| Formula | Space group | Case | Functional | Remark | Result |
|---|---|---|---|---|---|
| InAlN2 | P3m1 | - | DFT-LDA | - | orientationally averaged effective hole mass (harmonic average) 0.425 m0 |
| SnTiHf$_{2}$S$_{8}$ | - | two-dimensional structure, +1% in-plane uniaxial strain perpendicular to the shortest lattice vector | GGA-PBEsol | doubtful: the differences between the cells may be largely numerical noise or rounding | orientationally averaged effective hole mass (harmonic average) 0.322 m0 |
| Zn$_{6}$CdMgO$_{8}$ | Cm | - | DFT-LDA | - | orientationally averaged effective hole mass (harmonic average) 0.521 m0 |
| CdBe$_{3}$S$_{2}$Te$_{2}$ | R3m | - | r²SCAN | - | orientationally averaged effective hole mass (harmonic average) 0.373 m0 |
| GeSi$_{2}$O$_{6}$ | C2 | (100) biaxial strain, ε$_{∥}$ = +1.6%, ε$_{⊥}$ = 0 | GGA-PBEsol | doubtful | orientationally averaged effective hole mass (harmonic average) 3.663 m0 |
| ordered Sn$_{0.75}$Ge$_{0.25}$O$_{2}$ | P2 | uniaxially strained by -1% along [010] | GGA-PBEsol | doubtful | orientationally averaged effective hole mass (harmonic average) 2.233 m0 |
| A-type Y$_{2}$O$_{3}$ | P$\bar{3}$m1 | 10 GPa | PBE+SOC | - | orientationally averaged effective hole mass (harmonic average) 0.886 m0 |
| HfO$_{2}$ | Pbcn | - | r²SCAN | doubtful: two programs disagree under PBEsol | orientationally averaged effective hole mass (harmonic average) 1.885 m0; highest Γ-point phonon frequency of the simulation cell 786.8 cm⁻¹ |
| ordered Ge$_{1.5}$Si$_{1.5}$N$_{4}$ | Cc | biaxial ε$_{∥}$ = +1.5%, (001) plane | r²SCAN | doubtful | orientationally averaged effective hole mass (harmonic average) 1.428 m0 |
| SbTaCl$_{8}$ | P2/m | - | DFT-LDA | doubtful | orientationally averaged effective hole mass (harmonic average) 0.959 m0 |
| Ti$_{2}$BiKO$_{6}$ | P4/mmm | lattice fixed to that of KBiZr$_{2}$O$_{6}$ | mBJ | doubtful | orientationally averaged effective hole mass (harmonic average) 1.942 m0 |
| Sr$_{2}$RbAsI$_{2}$ | P$\bar{6}$m2 | - | GGA-PBEsol | - | orientationally averaged effective hole mass (harmonic average) 0.765 m0; polycrystalline shear modulus in the Voigt-Reuss-Hill approximation 13.12 GPa; VRH Young's modulus 33.14 GPa; C$_{11}$ 39.36 GPa; C$_{12}$ 18.21 GPa |
| Li2AsPS6 | Cm | +3% biaxial strain in the (100) plane, other dimensions held | GLLB-SC | doubtful | orientationally averaged effective hole mass (harmonic average) 1.191 m0 |
| ScB$_{5}$N$_{6}$ | Amm2 | lattice fixed to that of AlB$_{5}$N$_{6}$ | revPBE | doubtful | orientationally averaged effective hole mass (harmonic average) 1.162 m0 |
| InBN$_{2}$ | P3m1 | - | GGA-PBEsol | - | orientationally averaged effective hole mass (harmonic average) 0.379 m0 |
| GaInO$_{3}$ | Cm | - | GLLB-SC | doubtful | orientationally averaged effective hole mass (harmonic average) 3.331 m0 |
| Rb2Au2I5Cl | Cm | -3% biaxial strain in the (100) plane, other dimensions held | r²SCAN | doubtful | orientationally averaged effective hole mass (harmonic average) 0.260 m0 |
| HfMoO5 | Pm | - | PW91 | - | orientationally averaged effective hole mass (harmonic average) 1.960 m0 |
| W3MoSe8 | P-6m2 | on the lattice of W3MoS8 | rev-vdW-DF2 | - | orientationally averaged effective hole mass (harmonic average) 0.887 m0 |
| ZrHfGe$_{2}$O$_{8}$ | C2/m | lattice fixed to that of HfZrTi$_{2}$O$_{8}$ | GGA-PBEsol | - | orientationally averaged effective hole mass (harmonic average) 1.028 m0 |
| SnSi5C6 | P3m1 | -2.4% biaxial strain in the (10-10) plane | GFN1-xTB (tight binding) | - | orientationally averaged effective hole mass (harmonic average) 1.207 m0; energy difference ΔE with respect to the unstrained lattice 18.86 meV per atom; half-trace of the in-plane stress tensor (compression negative) -11.17 GPa |
| B$_{2}$NP | Pmm2 | 1.5 GPa | PBE+D3(BJ) | doubtful: the gap is so narrow that the bands may be inverted | orientationally averaged effective hole mass (harmonic average) 0.376 m0 |
| YLuAl2O6 | P-3m1 | - | r²SCAN | - | orientationally averaged effective hole mass (harmonic average) 1.273 m0 |
| Sn2HfTiO6 | Pmm2 | - | GGA-PBE | doubtful | orientationally averaged effective hole mass (harmonic average) 0.505 m0 |